Formula  Case  Theory  Remark  Quadrupole interaction constant eQV_zz/h for zirconium-91 [MHz]
m-ZrO₂  F_O-Nb_Zr associate, charge +1, spin 1/2, on the O site with 3 Zr at a mean 2.09 Å, about C1 symmetry, nucleus: Zr with 7 O at 2.05 to 2.29 Å, 3.37 Å from the atom with the most spin  DD-PBE0 on HSE06 geometries  not checked against measurements  -25.7